DFT results

beta-Y2Si2O7 (space group C2/m), P = 3 GPa by MGGAC → effective mass of electrons 0.57 mₑ
CsSbSeTe (space group R3m) by DFT-PBEsol → effective mass of electrons 0.15 mₑ
Mg2CdZnS4 (space group P3m1), +1.2% biaxial strain in the (0001) plane by hybrid DFT (HSE06) → effective mass of electrons 0.24 mₑ
Li2InBS4 (space group Ama2) by SCAN+rVV10 → effective mass of electrons 0.23 mₑ
C6H3F3 (space group C2/c) by HSE06+D3(BJ) → effective mass of electrons 3.73 mₑ
Yb4As2O (space group I4/mmm) by DFT-PBEsol → effective mass of electrons 0.16 mₑ
C6Al2Cl10N2S4 (space group P-1), -1% [001] uniaxial strain by r2SCAN+D3(BJ) (remark: doubtful) → effective mass of electrons 2.09 mₑ
CdZnTe2 (space group Pna21), -2.4% [001] uniaxial strain by mBJ → effective mass of electrons 0.15 mₑ